First-principles data

According to r²SCAN+D3(BJ), V2MgBr6 [#12] (remark: not the ground state) has a mass per unit volume of 4.327 g/cc, a mean nearest-neighbour (NN) spacing of 2.639 angstrom, a unit-cell parameter a of 14.01 angstrom, a unit-cell edge length b of 3.807 angstrom, a lattice parameter c of 9.038 angstrom and an angle β between the conventional lattice vectors a and c of 105.4 degrees. According to r²SCAN, Al5Ru [#164] has a mass per unit volume of 4.247 g/cc, a mean nearest-neighbour (NN) spacing of 2.689 angstrom, a unit-cell parameter a of 2.848 angstrom, a lattice parameter c of 13.14 angstrom and a mean bond length between the Ru site and its 6 nearest neighbours of 2.539 angstrom. At the r²SCAN+rVV10 level, WMoSe2Te2 [#156] shows a mass per unit volume of 8.338 g/cc, a mean nearest-neighbour (NN) spacing of 2.601 angstrom, a unit-cell parameter a of 3.419 angstrom, a lattice parameter c of 13.63 angstrom and a mean bond length between the Mo site and its 6 nearest neighbours of 2.627 angstrom. At the r²SCAN level, Al6CuPt [#123] shows a mass per unit volume of 5.931 g/cc, a mean nearest-neighbour (NN) spacing of 2.718 angstrom, a unit-cell parameter a of 5.497 angstrom, a lattice parameter c of 3.896 angstrom and a mean bond length between the Pt site and its 12 nearest neighbours of 2.769 angstrom. At the r²SCAN level, Ag3YMg2 [#123] shows a mass per unit volume of 6.401 g/cc, a mean nearest-neighbour (NN) spacing of 2.912 angstrom, a unit-cell parameter a of 3.363 angstrom, a lattice parameter c of 10.58 angstrom and a mean bond length between the Ag site and its 14 nearest neighbours of 3.158 angstrom. At the GGA-PBEsol level, bcc Ti shows a mass per unit volume of 4.806 g/cc, a mean nearest-neighbour (NN) spacing of 2.780 angstrom, a unit-cell parameter a of 3.210 angstrom and a mean bond length between the Ti site and its 8 nearest neighbours of 2.780 angstrom. In the lab, Ti (Im-3m) shows a density of 4.35 g/cm³ (β, high-temperature phase, first solid formed on freezing) and a = 3.306 Å (β, bcc, high-temperature phase). According to r²SCAN, La4P3Se [#139] has a mass per unit volume of 5.393 g/cc, a mean nearest-neighbour (NN) spacing of 3.007 angstrom, a unit-cell parameter a of 6.074 angstrom, a lattice parameter c of 12.14 angstrom and a mean bond length between the La site and its 6 nearest neighbours of 3.037 angstrom. According to r²SCAN, In4YP5 [#119] has a mass per unit volume of 4.346 g/cc, a mean nearest-neighbour (NN) spacing of 2.581 angstrom, a unit-cell parameter a of 4.223 angstrom, a lattice parameter c of 30.12 angstrom and a mean bond length between the P site and its 4 nearest neighbours of 2.595 angstrom. At the r²SCAN level, cubic MgO2 ((001)-plane biaxial strain: -3%) shows a mass per unit volume of 3.469 g/cc, a mean nearest-neighbour (NN) spacing of 1.666 angstrom, a shortest Mg–X distance (X in the first shell) of 2.021 angstrom, a distance from magnesium to the furthest atom in its first coordination sphere of 2.086 angstrom and an ε⊥ (normal to the (001) plane) of 1.934 %. Experiment gives unstrained MgO2 (Pa-3) a density of 3.3 g/cm³. According to r²SCAN, TlCsI2 [#160] has a mass per unit volume of 4.839 g/cc, a mean nearest-neighbour (NN) spacing of 3.635 angstrom, a unit-cell parameter a of 5.130 angstrom, a lattice parameter c of 26.70 angstrom and a mean bond length between the Cs site and its 6 nearest neighbours of 3.850 angstrom. At the r²SCAN+D3(BJ) level, Ta2Fe2TeSe5 [#6] (remark: not the ground state) shows a mass per unit volume of 7.193 g/cc, a mean nearest-neighbour (NN) spacing of 2.495 angstrom, a unit-cell parameter a of 7.123 angstrom, a unit-cell edge length b of 3.547 angstrom, a lattice parameter c of 9.591 angstrom and an angle β between the conventional lattice vectors a and c of 108.4 degrees. According to GGA-PBEsol, Cu2MnZrTe4 [Fmm2] has a mass per unit volume of 5.785 g/cc, a mean nearest-neighbour (NN) spacing of 2.598 angstrom, a unit-cell parameter a of 8.560 angstrom, a unit-cell edge length b of 8.575 angstrom, a lattice parameter c of 12.26 angstrom and a mean bond length between the Te site and its 4 nearest neighbours of 2.636 angstrom. At the r²SCAN level, SnAuW4C2 [#187] shows a mass per unit volume of 15.52 g/cc, a mean nearest-neighbour (NN) spacing of 2.315 angstrom, a unit-cell parameter a of 3.144 angstrom, a lattice parameter c of 13.43 angstrom and a mean bond length between the W site and its 3 nearest neighbours of 2.120 angstrom. At the r²SCAN level, Al2VHf [#123] shows a mass per unit volume of 7.208 g/cc, a mean nearest-neighbour (NN) spacing of 2.763 angstrom, a unit-cell parameter a of 2.839 angstrom, a lattice parameter c of 8.101 angstrom and a mean bond length between the Hf site and its 12 nearest neighbours of 2.926 angstrom. According to r²SCAN, YMgNS [#123] has a mass per unit volume of 4.024 g/cc, a mean nearest-neighbour (NN) spacing of 2.459 angstrom, a unit-cell parameter a of 3.478 angstrom, a lattice parameter c of 5.436 angstrom and a mean bond length between the Y site and its 6 nearest neighbours of 2.545 angstrom. At the r²SCAN level, Ta2GeC [#160] shows a mass per unit volume of 13.16 g/cc, a mean nearest-neighbour (NN) spacing of 2.322 angstrom, a unit-cell parameter a of 3.227 angstrom, a lattice parameter c of 18.74 angstrom and a mean bond length between the Ge site and its 12 nearest neighbours of 2.954 angstrom.